Calculated properties

Calculations on the recoil ejection of Si from the surface of bare Si(111), with adatoms and rest atoms (2×2) (kick along the outward normal to the Si atom, which has 4 Si-Si bonds to the surface and is outermost, 1.54 nm² cell at 0 K) with r²SCAN+rVV10 on r²SCAN geometries (remark: the same calculation in r2SCAN missed its lab check on differences between elements' cohesive energies) yield a frozen-geometry removal energy E_rem of neutral Si of 6.14 eV.
With r²SCAN+rVV10//rev-vdW-DF2, we obtain for the reaction chd* → cyclo[CH2CHCHCHCHCH]* + H* on Mo(110) precovered with 2.3 (EtCp) per nm² (1.75 nm² cell, chd: 1,3-cyclohexadiene) (remark: the same calculation in rev-vdW-DF2 missed its lab check on clean surfaces' barriers; the clean surface's cell may differ in width) a ΔEa,app (covered − clean), with gas-phase reference states of 1.53 eV.
Calculations on lead on the indium site (PbIn) in ZnInGaO4 in R3m, rhombohedral (ordered host, 1×10²⁰ defects per cm³ in charge state +1, excluding free-carrier scattering) with PBEsol (partly with r²SCAN force constants) + T-matrix and Boltzmann transport (remark: the same calculation in r2SCAN missed its lab check on dopants that give free carriers; the defect's scattering is probably a little low; the real, disordered material conducts heat much less well) yield a mean defect-induced phonon scattering rate at 0.5 THz of 0.016 ns⁻¹, a mean defect-induced phonon scattering rate at 1 THz of 0.27 ns⁻¹, a mean defect-induced phonon scattering rate at 1.5 THz of 1.9 ns⁻¹, a mean defect-induced phonon scattering rate at 2 THz of 36 ns⁻¹, a mean defect-induced phonon scattering rate at 3 THz of 30 ns⁻¹ and a mean defect-induced phonon scattering rate at 4 THz of 41 ns⁻¹.
Calculations on the nickel interstitial (Ni(i)) in Al7BN8 in Cm, monoclinic (ordered phase of the alloy) with DFT-r2SCAN yield a QTAIM charge of the Ni atom with the defect in the +4 charge state of 0.80 e, a QTAIM charge of the Ni atom with the defect in the +2 charge state of 0.71 e, a QTAIM charge of the Ni atom with the defect in the +1 charge state of 0.46 e, a QTAIM charge of the Ni atom with the defect in the 0 charge state of 0.03 e, a QTAIM charge of the Ni atom with the defect in the -1 charge state of 0.02 e and a QTAIM charge of the Ni atom with the defect in the -2 charge state of -0.02 e.
With binary-encounter-Bethe (BEB) theory on G0W0 levels//ωB97X-D3(BJ), we obtain for gaseous W(OH)4 (name: tetrahydroxotungsten) (remark: not checked against measurements) an electron-impact ionisation rate coefficient for Maxwellian electrons at kT = 2 eV of 8.9e-16 m³/s, an electron-impact ionisation rate coefficient for Maxwellian electrons at kT = 3 eV of 4.7e-15 m³/s, an electron-impact ionisation rate coefficient for Maxwellian electrons at kT = 5 eV of 2.3e-14 m³/s and an electron-impact ionisation rate coefficient for Maxwellian electrons at kT = 10 eV of 1e-13 m³/s.
Calculations on In-for-P substitution near the interface of Al2O3 with In-terminated InP(001) (7.8 Å into the InP from interface 2, the lower cation-terminated (001) face of InP against Al2O3, at a site bonded to 4 In) with DFT-r2SCAN (remark: one site in one model; the same calculation in HSE06 missed its lab check) yield an energy of the +2/+1 transition level relative to the valence-band edge of InP of 0.17 eV, an energy of the +1/0 transition level relative to the valence-band edge of InP of 0.36 eV and an energy of the 0/-1 transition level relative to the valence-band edge of InP of 0.70 eV.
With DFT (LDA), we obtain for vacancy-compensated Ba-doped Pca2₁ HfO2, Ba on 6.25% of cation sites and vacancies on 3.12% of O sites ((111) film, in-plane biaxial strain -2%, a single quasi-random Hf30Ba2O62 configuration) (remark: not checked against measurements) a lattice constant a of 5.187 angstrom, a b-axis lattice parameter of 4.931 angstrom and a lattice parameter c of 5.015 angstrom.
Calculations on the reaction 7/4 ZrI4(g) + 1/2 Si2Cl6(g) + 7/2 H2(g) → ZrSi(s) + 3/4 ZrCl4(g) + 7 HI(g) with r²SCAN+rVV10//rev-vdW-DF2 (remark: this method missed its lab check, putting depositions too far uphill) yield a ΔE_rxn (electronic) of 5.46 eV, a Gibbs free energy change at 200 °C for gaseous reactants and products each at 1 bar of 3.85 eV, a Gibbs free energy change at 300 °C for gaseous reactants and products each at 1 bar of 3.56 eV and a Gibbs free energy change at 400 °C for gaseous reactants and products each at 1 bar of 3.28 eV.